First-principles data

alpha-Al2O3 (space group R-3c), interstitial Rh, in its lowest form at each charge / HSE06 hybrid DFT (remark: the supercell may bias an open shell's anisotropy; not checked against measurements) / thermodynamic transition level ε(+2/+1) relative to the valence band maximum at a hydrostatic volumetric strain of -1.5% 3.948 eV / thermodynamic transition level ε(+2/+1) relative to the valence band maximum at a hydrostatic volumetric strain of +1.5% 3.938 eV / (+2/+1) charge transition level above the VBM at -2% biaxial strain in the (001) plane 3.949 eV / (+2/+1) charge transition level above the VBM at +2% biaxial strain in the (001) plane 3.694 eV / Fermi level above E_V at which the stable charge state changes between +2 and +1, for the lowest-energy defect orientation at -1% strain under uniaxial stress along [100] 3.959 eV / Fermi level above E_V at which the stable charge state changes between +2 and +1, for the lowest-energy defect orientation at +1% strain under uniaxial stress along [100] 3.926 eV